First-principles data

Vanadium at the Al position in wurtzite aluminum nitride (P63mc) (charge -1, spin 3/2, about C1 symmetry, nucleus: N with 3 Al at 1.83 to 1.85 Å and 1 V at 2.07 Å, 2.07 Å from the atom with the most spin) was studied in HSE06, where its p-orbital spin population in the atom's PAW sphere equals 0.009 electrons.
Within HSE06, Zn on Ti's site in anatase TiO2 (I41/amd) (charge -1, spin 1/2, about C2v symmetry, nucleus: Ti with 6 O at 1.84 to 2.07 Å, 2.07 Å from the atom with the most spin, mean of 2 alike) (remark: this charge is never the stable one) is found to have a p-orbital spin population in the atom's PAW sphere of -0.003 electrons and a d-projected spin magnetization within the atom's PAW sphere of -0.021 electrons.
Within HSE06, La on Hf's site next to Ti on Hf's site in HfZrO4 (Pc) (polar orthorhombic phase, Hf and Zr in alternate (001) planes, charge 0, spin 1/2, about C1 symmetry, nucleus: O with 2 Hf at 2.05 to 2.13 Å and 1 Zr at 2.18 Å, 2.68 Å from the atom with the most spin) (remark: a lower, rearranged state exists) is found to have a p-orbital spin population in the atom's PAW sphere of 0.033 electrons.
A nearest-neighbor In_Ga–F_i pair in wurtzite gallium nitride (charge 0, spin 1/2, about C1 symmetry, nucleus: N with 3 Ga at 1.90 to 1.99 Å and 1 F at 2.19 Å, with the most spin) was studied in HSE06 (remark: this charge is never the stable one), where its p-orbital spin population in the atom's PAW sphere equals 0.556 electrons.